DFT results

HSE06 gives B1 lithium chloride (at 12 GPa) a computed VBM–CBM gap of 8.71 eV. Experiment gives LiCl (NaCl structure, Fm-3m) at ambient pressure a band gap of 9.4 eV.
PBEsol predicts that Ti2WGe6 (space group C222, orthorhombic) (-3% biaxial strain in the (001) plane) has a N(E) within ~0.2 eV of E_F of 0.311 states/eV per atom, an elastic strain energy of 33.48 meV per atom and a direction-averaged in-plane stress σ_ip (positive for tension) of -12.42 GPa.
PBE gives Pb4SSe3 (space group P4/mmm, tetragonal) (-4.5% uniaxial strain along [001]) a lowest q = 0 optical phonon frequency ν_opt (minus sign if imaginary) of -42.50 cm⁻¹.
PBE predicts that TiW3Al2C2 (space group P-6m2) (remark: doubtful: it includes the strain energy of another functional's geometry) has an E_form of -0.24 eV/atom.